Computed values

- rhombohedral GaAlN2 in R3m, No. 160, +1% uniaxial strain along [11-20]: DD-r²SCANH computed E_g (direct) 4.544 eV
- BaSnN2 in I-42d: RS-DDH computed E_g (direct) 2.639 eV
- orthorhombic BeZn4SeTe4 in Imm2, No. 44: DD-r²SCANH+SOC computed E_g (direct) 2.463 eV
- triclinic MgBi4O8 in P-1, No. 2, -2% biaxial strain in the (001) plane: MS1 computed E_g (direct) 1.389 eV